compound & case & functional & remark & result \\
\hline
CH2NH* fragmentation step giving CH2* + NH* on an Mo(111) slab & - & harmonic transition-state theory on RPBE//rev-vdW-DF2 & - & log10(k_1/s⁻¹), forward step, T = 200 °C 3.0; log10(k_1/s⁻¹), forward step, T = 300 °C 4.8; log10(k_1/s⁻¹), forward step, T = 400 °C 6.1; log10 of the reverse rate constant in s⁻¹ at 300 °C, per site at unit coverages 1.0; log10 of the reaction probability per gas-surface collision at 300 °C 0.0 \\
the reaction Ru(C2H5)Cp(CO)2* + O* → Ru(C2H5)Cp(CO)* + CO2* on Ru(0001) precovered with 7.5 O per nm² & 1.59 nm² cell & harmonic transition-state theory on rev-vdW-DF2 & this method missed its lab check on clean surfaces' barriers; an adsorbed state may be short-lived; the barrier may be too low, as DFT didn't follow the whole path; may be too fast, as any rise to the separated fragments isn't counted & log10 of the site-normalized forward rate constant in s⁻¹ at unit coverages, 200 °C -3.3; log10 of the site-normalized forward rate constant in s⁻¹ at unit coverages, 300 °C -0.4; log10 of the site-normalized forward rate constant in s⁻¹ at unit coverages, 400 °C 1.7 \\